Within PBEsol, AgAl (#123) is found to have a calculated bandgap energy of 0.00 eV.
Within GW (G0W0 from PBE), MgZnSe2 (P3m1) is found to have a calculated bandgap energy of 2.88 eV.
Within PBEsol, LiF (Fm-3m) (at 3 GPa) is found to have a calculated bandgap energy of 9.49 eV. In the lab, LiF (Fm-3m) at ambient pressure shows a band gap of 13.7 eV (single crystal, optical absorption).
Ca$_2$IP (#166) was studied in HSE06@PBE, where its calculated bandgap energy equals 2.43 eV.
CNRuTi (#156) was studied in AM05, where its calculated bandgap energy equals 0.00 eV.
Ga3AlP4 (R3m) (on the lattice of Ga3AlAs4) was studied in LDA, where its calculated bandgap energy equals 1.07 eV.
Within HSE06, cubic indium monophosphide (#216) is found to have a calculated bandgap energy of 1.32 eV. In the lab, it shows a band gap of 1.42 eV (zincblende, 0 K).
MgBNi3 (Pm-3m) (on the lattice of MgCNi3) was studied in LDA, where its calculated bandgap energy equals 0.00 eV.
AsB$_2$Sb (#115) was studied in SCAN, where its calculated bandgap energy equals 1.00 eV.
CaF2-type Ga$_2$Pt (-3% biaxial strain in the (110) plane) was studied in LDA, where its calculated bandgap energy equals 0.00 eV. As measured, unstrained Ga2Pt (CaF2 type, Fm-3m) has a band gap of 0 eV (a metal, no gap).
rock-salt burnt lime (#225) (+3% uniaxial strain along [001]) was studied in HSE06@PBE, where its calculated bandgap energy equals 5.56 eV. In the lab, unstrained CaO (Fm-3m) shows a band gap of 7.0 eV.
Within RPBE, Mo$_2$Zr Laves phase is found to have a calculated bandgap energy of 0.00 eV. As measured, Mo2Zr (Fd-3m) has a band gap of 0 eV (Laves, a metal, no gap).